First-principles data

barium magnesium oxide (Ba$_3$MgO) (Pm-3m) by PBEsol → formation energy -1.07 eV/atom
intermetallic LaPtCu$_4$ (P-6m2) by r2SCAN → density of states within about 0.2 eV of the Fermi energy 0.455 states/eV per atom, isotropically averaged Drude plasma energy 4.293 eV, unscreened plasma energy in the basal plane 3.398 eV, bare c-axis plasma frequency ω$_p$,c 5.675 eV, orientationally averaged ρλ figure of merit 15.13 10⁻¹⁶ Ω m², basal-plane ρλ 20.92 10⁻¹⁶ Ω m²
NiAs-type IrSb, under uniaxial strain of +1.2% in the [1-100] direction by WC → calculated energy band gap 0.00 eV
MgZn2Hg2Te5 (Imm2) by r2SCAN → direction-averaged hole mass m$_h$ (harmonic mean) 0.198 m_e
Lu$_4$CS$_2$ (Cmmm) by r2SCAN → electron-phonon coupling constant λ 0.291, average distance an electron travels between collisions at 300 K 7.972 nm
BaMo2O4 (Imma) by HSE06 → formation energy -1.93 eV/atom
SnGeO$_4$ (I-4m2), -1% equibiaxial strain in (001) by HSE06 → calculated energy band gap 3.20 eV
intermetallic Sr$_2$PtRh$_3$ (R-3m) by MACE-MPA-0 (machine-learned potential) → K$_0$ 107 GPa